Calculated properties

[r2SCAN+rVV10] hydroxylated (0001) surface of α-Al2O3 at a bridging OH coverage of 15.3 nm⁻², band of the antisymmetric Al-O stretch of O bonded to three Al (one mode per cell) at the reacting site after the step O-SiMe3* + AlMe3 → O-AlMe2* + SiMe4 (earlier: SiMe3(NMe2) binds at O-H and loses NMe2 as HNMe2), 1.4 nm² cell (remark: not checked against measurements; the product may have lower forms): IR intensity per cell with the field normal to the surface = 100 km/mol
[r2SCAN+rVV10] Cl-covered Pd(111) at a coverage of 11.4 Cl atoms/nm², starting from the clean surface, 0.79 nm² cell (remark: a rebuilt layer, which a real surface needn't reach; its electronic state is in doubt; r2SCAN+rVV10's magnetism here may be an artefact): mean Bader charge before the modification, lifted surface Pd bonded to 4 Cl of the added atoms = -0.04 e, mean Bader charge after the modification, lifted surface Pd bonded to 4 Cl of the added atoms = 0.69 e, pre-modification mean bond distance of intact back bonds to Pd for lifted surface Pd coordinated by 4 added Cl = 2.750 Å, bond length d_avg after modification (unbroken backbonds to Pd neighbors, lifted surface Pd coordinated to 4 added Cl) = 3.079 Å
[BEEF-vdW on rev-vdW-DF2 geometries] pristine NiAl(110), ordered monolayer of the thiol C2H6S (R-SH → RS* + ½ H2, R = ethyl), 3.46 molecules per nm², 2 per cell (remark: not checked against measurements): SAM formation energy per molecule vs the unfunctionalized surface and gas-phase precursor (negative if exothermic) = -0.90 eV, Φ_bare = 4.91 eV
[HSE06 on r2SCAN geometries] amorphous Ga-Zn-O with Ga:Zn = 1:5, 78 O atoms, defect-free, quenched sample 7 (remark: such values missed their lab check; a learned potential made the glass): mean absolute ¹⁷O quadrupolar coupling constant C_Q over all sites = 3.17 MHz, ¹⁷O QCC C_Q (mean magnitude over the 23 oxygen atoms coordinated to 3 metal centers) = 4.47 MHz, ¹⁷O QCC C_Q (mean magnitude over the 52 oxygen atoms coordinated to 4 metal centers) = 2.62 MHz, ¹⁷O QCC C_Q (mean magnitude over the 3 oxygen atoms coordinated to 5 metal centers) = 2.72 MHz
[r2SCAN ΔSCF on r2SCAN+rVV10 geometries] hydroxylated hexagonal La2O3(0001) surface at a coverage of 10.0 OH nm⁻², O atom (bonded to C, and to La of the surface; accepting an H bond from O) of intact adsorbed acetylacetone (enol), coverage 0.83 per nm² (remark: its lab check passed, but had no case like this; one of several forms of this termination; the surface is metastable, as it has a lower form; the substrate's O line converged slowly; at best metastable, as a reacted form is lower; a bond of the surface opens; a little less sure, as it converged slowly): O 1s core-level shift with respect to the substrate line = 2.37 eV, final-state (screening) contribution to the O 1s binding energy shift from the substrate line = 1.14 eV
[GGA-PBEsol] wurtzite-type Al0.75Sc0.25N with zinc substituted on 8.33% and titanium on 8.33% of the cation sites, stress-free, one quasi-random Al28Sc12Ti4Zn4N48 cell, uniform polarization reversal through the layered hexagonal structure (remark: not checked against measurements): transition-state energy for polarization switching, relative to the initial polar state = 49.9 meV per formula unit, end-point energy difference of the switching path (final minus initial) at fixed dopant arrangement = 7.2 meV per formula unit, c-axis spontaneous polarization, half the polarization change on switching = 110.0 μC/cm²
[HSE] O vacancy near the interface of ZrO2/SiO2 on Si(001), 2.7 Å into the amorphous SiO2 from interface 3, the second interface of SiO2 with ZrO2, at a site bonded to 1 Si + 1 Zr (remark: one site in one model; includes a wider rearrangement of the stack; this method missed its lab check): spacing of the (q/q−1) and (q+1/q) charge transition levels, U_eff = ε(q/q−1) − ε(q+1/q), at q = +1 = 0.05 eV
[rev-vdW-DF2] Mo(PF3)6* on I-precovered Mo(110), 3.4 I nm⁻², 1.75 nm² cell (remark: a ligand is bound by another atom than usual): Bader charge on the adsorbate (net) = -0.80 e, work function change upon adsorption, ΔΦ = 0.88 eV, top harmonic vibrational frequency of the adsorbed species = 898 cm⁻¹
[r²SCAN] amorphous mixed oxide of indium, gallium and zinc in the atomic proportions 2:1:3, H atom (neighbours Zn at 1.61 Å (which has 3 O), In at 1.85 Å (5 O); nearest O at 2.39 and 2.66 Å) at interstitial H (charge -1; as H on metal; nearest metals Zn at 1.6 Å, In at 1.9 Å, In at 3.1 Å, In at 3.3 Å and Zn at 3.5 Å) (remark: such values missed their lab check, which had only other elements; a learned potential made the glass; usually not the lowest form at this charge): ²H quadrupolar coupling constant (C_Q) = 0.089 MHz, EFG tensor asymmetry = 0.10
[rev-vdW-DF2] dissociation of adsorbed SiH2OC(CH3)(CHC(CH3)(O)) into acac* and SiH2* on Ir(100), acac: acetylacetonate (remark: the saddle is mainly another motion than the bond's breaking; further bonds break past the saddle): length of the breaking O-Si bond in the transition state = 1.82 Å, ν‡ (magnitude of the imaginary frequency, fixed slab) = 278 cm⁻¹, net Bader charge of the adsorbate at the transition state = -0.02 e, change in forward activation energy on including zero-point energy = -0.08 eV
[transition-state theory with Eckart tunneling on CCSD(T)//ωB97X-D3(BJ)] protonolysis reaction SiCl(CH3)3(g) + PH3(g) → CH3SiCl(CH3)PH2(g) + CH4(g) (remark: the same calculation in ωB97M-V missed its lab check on rates): log₁₀ of the rate coefficient in cm³ molecule⁻¹ s⁻¹ at 100 °C in the high-pressure limit = -53.2, log₁₀ of the rate coefficient in cm³ molecule⁻¹ s⁻¹ at 200 °C in the high-pressure limit = -44.9, log₁₀ of the rate coefficient in cm³ molecule⁻¹ s⁻¹ at 300 °C in the high-pressure limit = -39.4, log₁₀ of the rate coefficient in cm³ molecule⁻¹ s⁻¹ at 400 °C in the high-pressure limit = -35.5
[HSE] bixbyite In2O3 (Ia-3), osmium incorporated on the indium sublattice (Os_In), on the In site with 6 O neighbours at a mean 2.19 Å, net spin 2 μB at charge +3 and 3 μB at charge +2, in a metastable form at charge +2 (remark: such energies were too low in their lab check): vertical optical emission energy, conduction band to defect, charge +3 before capture = 0.50 eV, vertical defect-to-conduction-band transition energy, initial charge +2 = 2.58 eV
[RPBE//rev-vdW-DF2] surface step HCl_ads → Cl_ads + H_ads on Mo3Si(110) (Si-terminated) with 11.8 N per nm² preadsorbed, 1.35 nm² cell (remark: the surface itself rearranges; the layer rearranges into a higher form than its reference, and a lower one may exist; the layer has a lower arrangement that the search missed; counts from the reactant's rearranged layer; the top may be too high, as its layer is in a higher form than the reactant's; may include a further rebuilding of the surface; the barrier may be far too high, as the top wasn't joined to the reactant; no saddle, as the path falls straight to the products): energy of the highest point on the proposed reaction path with respect to the isolated adsorbed products = 3.03 eV
[ωB97X-D3(BJ)] reactant complex of the gas-phase ligand exchange AlH(CH3)2 + Al(N(CH3)2)3 → Al(N(CH3)2)(CH3)2 + AlH(N(CH3)2)2, singlet: S − S(separated reactants) at 298 K and 1 bar = -191.1 J/(mol K), Al–Al distance (additional bond between the reactants) = 2.67 Å, additional inter-reactant Al–Al bond order (Mayer) = 0.14, length of the additional C-Al bond between the two reactants = 2.13 Å, C–Al Mayer BO (additional inter-reactant bond) = 0.66, Hirshfeld partial charge summed over the first reactant's atoms = -0.02 e
[r2SCAN-D4//ωB97X-D3(BJ)] gas-phase reaction MoH2Cp2 + C6H5OH → MoH2(OC6H5)Cp + CpH, second reactant: a molecular model of a phenolic hydroxyl; surface modeled: an oxidised carbon mask, or a resist (remark: not checked against measurements): H(products) − H(reactants) at 298 K = 135.2 kJ mol⁻¹
[HSE] m-ZrO2, magnesium–carbon complex (Mg_Zr–C_O), charge +1, spin 1/2, on the O site with 3 Zr at a mean 2.09 Å, about C1 symmetry, nucleus: Zr with 7 O at 2.10 to 2.20 Å, 3.36 Å from the atom with the most spin (remark: this charge is never the stable one; the isotropic part is numerically unsure by about 3 MHz; the isotropic part lacks core polarization): zirconium-91 principal hyperfine coupling (smallest in magnitude) = -7.59 MHz, ⁹¹Zr hyperfine interaction tensor eigenvalue of second-largest magnitude = -8.21 MHz, zirconium-91 principal hyperfine coupling (largest in magnitude) = -11.9 MHz